DFT results

Within r²SCAN, an O atom (bonded to 2 Ga; to 2 Ga and 1 Zn without the defect; 3.78 Å from the defect) at interstitial H (charge -1; as a hydroxyl; nearest metals Ga at 2.4 Å, In at 2.8 Å, In at 2.8 Å, Ga at 2.9 Å and Zn at 2.9 Å) in low-density amorphous structure of InGaZnO4 at 5.53 grams per cubic centimetre (remark: such values missed their lab check; a learned potential made the glass; it may ionize in a larger cell; metals trap two of the electrons, and in HSE06 such forms are almost never as stable as charge +1; includes a lasting rearrangement of the glass) is found to have a ¹⁷O quadrupole coupling C_Q (eQV_zz/h) of 5.70 MHz and an EFG asymmetry parameter η of 0.73.